With HSE06, we obtain for a calcium–zinc defect pair (Ca_Al–Zn_Al) in w-AlN (charge +1, spin 3/2, about Cs symmetry, nucleus: Al with 4 N at 1.86 to 1.90 Å, 1.9 Å from the atom with the most spin, mean of 2 alike, the lower in isotropic coupling's size of 2 such) (remark: a state with opposed spins is lower; the ground state is unsure; the isotropic part lacks core polarization) a smallest-magnitude principal component of A(²⁷Al) of -8.59 MHz, a ²⁷Al principal hyperfine constant Aii (middle in magnitude) of -9.42 MHz and a largest-magnitude principal value of the ²⁷Al hyperfine tensor of -9.62 MHz.